DFT results

formula  symmetry  case  method  result
BaPtIO6  P312, #149  -  r2SCAN shifted to the HSE06 gap  n⊥c (λ = 589 nm) 2.26; RI at 589 nm (along c) 1.86
NiAuBi3  C2/m, #12  -  r2SCAN  electric field gradient (EFG) Vzz at gold nuclei -11.9 ×10²¹ V/m²; electric field gradient asymmetry η at the gold nucleus 0.38
RhCu2Au  P4/mmm, #123  197Au Mössbauer spectroscopy  r2SCAN  Mössbauer quadrupole splitting of gold 0.69 mm/s; electric field gradient (EFG) Vzz at gold nuclei 6.49 ×10²¹ V/m²; electric field gradient asymmetry η at the gold nucleus 0.00
copper metavanadate  C2/c, #15  -  r2SCAN shifted to the HSE06 gap  direct absorption onset at α = 10 μm⁻¹ 4.46 eV
TmTe3  Cmcm  -  r2SCAN+rVV10  visible light transmittance of a 10 nm film 56 %
Bi2AuF12  P-1, #2  197Au Mössbauer spectroscopy  r2SCAN+rVV10  Mössbauer quadrupole splitting of gold -2.57 mm/s; electric field gradient (EFG) Vzz at gold nuclei -24.1 ×10²¹ V/m²; electric field gradient asymmetry η at the gold nucleus 0.14
potassium superoxide  Immm, #71  -  r2SCAN  magnitude of the O quadrupole coupling constant 14.7 MHz; maximum oxygen nuclear quadrupole resonance (NQR) frequency 3.95 MHz
Pt8Cu2Au  C2/m  -  r2SCAN  magnitude of the Au quadrupole coupling constant 34.3 MHz; maximum gold nuclear quadrupole resonance (NQR) frequency 17.2 MHz